RPBE at r2SCAN's lattice gives the complex formed by a missing Al atom and a B dopant on an Al site in 2H-aluminium nitride (C1-symmetric defect with net charge -3) (remark: the structure may be metastable in r2SCAN) a smallest bond length r(B–N) at the defect centre of 1.516 Å.